Computed values

Task: estimate the rev-vdW-DF2//r²SCAN+rVV10 result for Co(CO)3(NO) adsorbed on amorphous Si₃N₄ surface with 4.3 NH₂ nm⁻² and 4.3 NH nm⁻² (A = 1.16 nm² per cell) (remark: not checked against measurements; one patch of a glass that a learned potential made; the reference surface relaxed to a lower form; the slab has a lower form).
Answer: E_ads of the molecule (negative = bound) -0.42 eV

Q: What does r²SCAN+rVV10 give for WCl5 adsorbed on a full inhibitor layer of acetylacetone (enol) (bound by Hacac → C5H7O2* + ½ H2; 2.7 per nm²), less one molecule per cell, on W(110) (clean surface) (A = 1.48 nm² per cell) (remark: not checked against measurements)?
A: The E_ads of the molecule (negative = bound) is -6.14 eV.

Task: estimate the HSE06-D3(BJ)//r²SCAN+rVV10 result for H2 adsorbed on a full inhibitor layer of (dimethylamino)trimethylsilane (bound by SiMe3(NMe2) + H* → SiC3H9* + C2H7N; 0.7 per nm²) on methylated a-SiO₂ representing SiOCH, with surface densities of 2.8 nm⁻² for Si-CH₃ and 1.4 nm⁻² for OH (A = 1.45 nm² per cell) (remark: r2SCAN+rVV10 missed its lab check on layers' densities and losses; one patch of a glass that a learned potential made; the slab may have a lower form).
Answer: E_ads of the molecule (negative = bound) -0.05 eV

Task: estimate the rev-vdW-DF2//r²SCAN+rVV10 result for MoO2Cl2 adsorbed on a full inhibitor layer of phenol (bound by phenol + OH* → C6H5O* + H2O; 3.6 per nm²), less one molecule per cell, on amorphous Al2O3 with 7.2 OH per nm² (1.11 nm² cell) (remark: not checked against measurements; one patch of a glass that a learned potential made; the slab has a lower form).
Answer: E_ads of the molecule (negative = bound) -1.03 eV

Task: estimate the r²SCAN+rVV10 result for bis(ethylcyclopentadienyl)ruthenium adsorbed on a full inhibitor layer of butanal (bound by butanal → C4H7O* + ½ H2; 5.6 per nm²) on pristine TiN(100) (A = 1.78 nm² per cell) (remark: not checked against measurements).
Answer: E_ads of the molecule (negative = bound) -0.83 eV

Task: estimate the ωB97M-V//r²SCAN+rVV10 result for tetrakis(dimethylamido)hafnium adsorbed on a full inhibitor layer of aniline (bound by aniline + OH* → C6H6N* + H2O; 3.9 per nm²) on a-Ta₂O₅ slab with 4.7 surface OH per nm² (A = 1.27 nm² per cell) (remark: not checked against measurements; one patch of a glass that a learned potential made; the slab has a lower form).
Answer: E_ads of the molecule (negative = bound) -0.87 eV

Task: estimate the optB88-vdW//r²SCAN+rVV10 result for iodoethane adsorbed on Mo(110) (clean surface) (A = 1.12 nm² per cell) (remark: not checked against measurements).
Answer: E_ads of the molecule (negative = bound) -1.40 eV

Q: What does rev-vdW-DF2//r²SCAN+rVV10 give for tricarbonyl(trimethylenemethane)ruthenium adsorbed on a full inhibitor layer of acetylacetone (enol) (bound by Hacac → C5H7O2* + ½ H2; 2.5 per nm²) on Ru(0001) (clean surface) (A = 1.57 nm² per cell) (remark: not checked against measurements)?
A: The E_ads of the molecule (negative = bound) is -0.47 eV.

Q: What does r²SCAN+rVV10 give for tricarbonyl(trimethylenemethane)ruthenium adsorbed on a full inhibitor layer of acetylacetone (enol) (bound by Hacac + OH* → C5H7O2* + H2O; 3.3 per nm²) on a-HfO₂ slab with 6.7 surface OH per nm² (A = 1.19 nm² per cell) (remark: not checked against measurements; one patch of a glass that a learned potential made)?
A: The E_ads of the molecule (negative = bound) is -0.55 eV.

Q: What does r²SCAN+rVV10 give for SnCl4 adsorbed on Si(100)-(2×1), with one Cl on each dimer atom (1.18 nm² cell) (remark: not checked against measurements)?
A: The E_ads of the molecule (negative = bound) is -0.33 eV.

Q: What does optB88-vdW//r²SCAN+rVV10 give for tetrakis(dimethylamido)molybdenum adsorbed on Co(0001) (clean surface) (A = 0.84 nm² per cell) (remark: not checked against measurements; crowded by its periodic images)?
A: The E_ads of the molecule (negative = bound) is -2.70 eV.

Q: What does r²SCAN+rVV10 give for isopropanol adsorbed on Cu(111) (clean surface) (A = 0.88 nm² per cell)?
A: The E_ads of the molecule (negative = bound) is -0.71 eV.